Simulation summary

aminated monoclinic HfO₂(001) slab with 3.8 NH₂ and 3.8 OH per nm², both in bridge sites, surface Hf atom (bonded to 5 O and N, and to Cl of the adsorbate; 1.2 Å below the adsorbate-free surface's top heavy atom) beside intact adsorbed BCl3, coverage 0.95 × 10¹⁴ cm⁻² | r2SCAN+rVV10 (remark: the surface is metastable, as it has a lower form) | length of the shortest hafnium–oxygen bond: 2.07 Å | length of the longest hafnium–oxygen bond: 2.19 Å | bond length d(Hf-N): 2.17 Å | distance from surface Hf to the bonded Cl atom of the adsorbate: 2.92 Å